When trigonal Pt3TeSSe4 (P3m1, #156) (+1% biaxial strain in the (0001) plane) is calculated with r²SCAN+D3(BJ), the strain along the (0001) plane normal is -2.217 %.

We ran DFT-r2SCAN on rhombohedral Ge4C (R3m, #160) (+1% biaxial strain in the (0001) plane) and found that its strain along the (0001) plane normal is -0.338 %.

When 4H-Ag (P63/mmc) (+2% biaxial strain in the (0001) plane) is calculated with DFT-r2SCAN, the strain along the (0001) plane normal is -1.522 %.

When rhombohedral ordered Ge0.3Si0.7 (R3m, #160) (+0.75% biaxial strain in the (0001) plane) is calculated with DFT-HSE06, the strain along the (0001) plane normal is -0.286 %.

We ran DFT-r2SCAN on Mg2ZnO3 (P-6m2) (-1% biaxial strain in the (0001) plane) and found that its strain along the (0001) plane normal is 0.844 %.

When rhombohedral InGa3AlSb5 (R3m, #160) (-1% biaxial strain in the (0001) plane) is calculated with DFT-r2SCAN, the strain along the (0001) plane normal is 0.488 %.

When NiAs-type MgSe (P63/mmc) (-0.75% biaxial strain in the (0001) plane) is calculated with DFT-r2SCAN, the strain along the (0001) plane normal is 0.281 %.

When trigonal HfSnS4 (P3m1, #156) (-1.5% biaxial strain in the (0001) plane) is calculated with r²SCAN+D3(BJ), the strain along the (0001) plane normal is 0.818 %.

We ran DFT-r2SCAN on rhombohedral CaNi4O8 (R-3m, #166) (+0.5% biaxial strain in the (0001) plane) and found that its strain along the (0001) plane normal is -0.334 %.

We ran DFT-r2SCAN on Al5As2P3 (R3m) (-0.75% biaxial strain in the (0001) plane) and found that its strain along the (0001) plane normal is 0.378 %.

When rhombohedral NaLuS2 (R-3m, #166) (-3% biaxial strain in the (0001) plane) is calculated with DFT-r2SCAN, the strain along the (0001) plane normal is 1.908 %.

We ran DFT-r2SCAN on YAl2 (P6/mmm) (-2% biaxial strain in the (0001) plane) and found that its strain along the (0001) plane normal is 1.994 %.